DFT results

HSE06 gives an S-containing O vacancy near the interface of Al₂O₃ on an As-terminated In₀.₅Ga₀.₅As(001) surface (a-Al₂O₃ region, 1.0 Å from interface 1 (top face of As-terminated In₀.₅Ga₀.₅As(001) facing Al₂O₃)) (remark: one site in one model; shallow levels aren't counted) a charge state with the lowest formation energy at every Fermi level in the In₀.₅Ga₀.₅As gap of 0.00 e.